Computed values

Si(100)-p(2×2) (clean, buckled dimers), surface Si atom (bonded to 3 Si, and to Cl of the adsorbate; 0.6 Å below the adsorbate-free surface's top heavy atom; one of 2 alike) beside intact adsorbed HfCl4, θ = 0.85 nm⁻² by r²SCAN+rVV10 (remark: at best metastable, as a reacted form is lower) -> shortest Si–Si bond 2.33 Å, max. Si-Si bond distance 2.39 Å, Si–Cl bond length to the adsorbate 2.28 Å